Calculated properties

Q: What does GFN1-xTB (tight binding) give for face-centered cubic Ti?
A: The energy relative to the hcp structure is -12.78 meV/atom.